{"compound": "CrCoSeTe", "system": "sheet", "method": "revPBE", "remark": "doubtful", "total magnetic moment per atom [Bohr magnetons per atom]": 0.27}
{"compound": "orthorhombic CuCoPtNi", "space_group": "Pmmm, no. 47", "method": "WC", "total magnetic moment per atom [Bohr magnetons per atom]": 0.68}